Computed values

## intermetallic YScPd2 (No. 123)
DFT-r2SCAN results
yttrium 4d occupation number per atom: 2.0
band center ε_4d − EF of occupied Y states: -2.46 eV
scandium 3d occupation number per atom: 1.7
band center ε_3d − EF of occupied Sc states: -2.42 eV
palladium 4d occupation number per atom: 9.3
band center ε_4d − EF of occupied Pd states: -3.56 eV

## MnB2O4 (P21/c)
DFT-HSE06 results
theoretical E_gap: 6.04 eV

## PbAsO2Cl (No. 19)
DFT-r2SCAN results
electron effective mass along b: 1.1 m_e
effective electron mass in the a direction: 1.8 m_e
conduction-band effective mass along c: 2.5 m_e

## intermetallic Ba2Ag4Sn5 (No. 71)
DFT-r2SCAN results
ε2 at 0.5 eV excluding the intraband (Drude) term: 95
ε2 at 0.75 eV excluding the intraband (Drude) term: 53
ε2 at 1 eV excluding the intraband (Drude) term: 29
ε2 at 1.25 eV excluding the intraband (Drude) term: 22
ε2 at 1.5 eV excluding the intraband (Drude) term: 19
ε2 at 2 eV excluding the intraband (Drude) term: 17

## calcium iron chromium oxide Ca4Fe3CrO10 (No. 14)
r2SCAN+U results
stiffness coefficient c46: 0.4 GPa

## intermetallic RbLiTlBi (No. 160)
DFT-HSE06 results
theoretical minimum direct band gap: 1.14 eV
theoretical E_gap with SO coupling: 0.00 eV

## intermetallic Zr8Rh3Cu (No. 123)
DFT-r2SCAN results
energy width ΔE of the hyperbolic window: 0.00 eV
absorptive part ε2 of the interband dielectric function averaged from 800 to 2500 nm: 46

## rhodium indium germanide RhInGe (No. 189)
DFT-r2SCAN results
V/N: 17.2 A^3/atom